Computed values

SnGe7 [P3m1] was studied in PBEsol, where its lattice parameter along the a axis equals 4.092 Å and its unit-cell parameter c equals 13.43 Å.
Experimentally, MoP (P-6m2) has a = 3.23, c = 3.2 Å (WC type) and a density of 7.34 g/cm³. Within PBE, WC-type MoP is found to have a lattice parameter along the a axis of 3.243 Å, a unit-cell parameter c of 3.196 Å, a ρ_calc of 7.240 g/cc, a mean nearest-neighbor separation of 2.462 Å and a separation of the closest pair of atoms of 2.462 Å.
Within PBEsol, a phosphorus atom occupying a selenium lattice site (next to 3 Cd and 3 Sn) in Cd2SnSe2Te [P3m1] (on 1 of 8 sublattice sites) is found to have a lattice parameter along the a axis of 4.115 Å, a unit-cell parameter c of 10.08 Å, a ⟨dNN⟩ (dopant site, 6-fold coordination) of 2.770 Å and a relative change in volume per atom of -1.714 %.
Sn substituting for Al (site 1 of 3) in NbWAl6 [Cmmm] (1 in 24) was studied in PBEsol, where its lattice parameter along the a axis equals 5.411 Å, its b equals 8.456 Å, its unit-cell parameter c equals 5.424 Å, its ⟨dNN⟩ (dopant site, 12-fold coordination) equals 2.867 Å and its relative change in volume per atom equals 1.626 %.
Within PBE, Ta2ZrSi6 [C222] is found to have a lattice parameter along the a axis of 4.884 Å, a b of 8.396 Å, a unit-cell parameter c of 6.698 Å, a ρ_calc of 7.516 g/cc, a mean nearest-neighbor separation of 2.606 Å and a separation of the closest pair of atoms of 2.571 Å.
A two-dimensional structure of InBi2SbS2Te4 was studied in r²SCAN, where its lattice parameter along the a axis equals 4.192 Å, its b equals 7.398 Å and its vertical distance between the top and bottom atoms equals 6.863 Å.
Within PBEsol, InGa5As6 [Cm] is found to have a lattice parameter along the a axis of 7.046 Å, a b of 12.21 Å, a unit-cell parameter c of 7.046 Å, a ρ_calc of 5.306 g/cc, a mean nearest-neighbor separation of 2.472 Å and a β (conventional cell) of 109.5 °.
Within PBEsol, a (11-20) film of MnSb (about 8 Å thick) is found to have a lattice parameter along the a axis of 5.447 Å, a b of 6.912 Å, a mean nearest-neighbor separation of 2.651 Å and a vertical distance between the top and bottom atoms of 6.202 Å.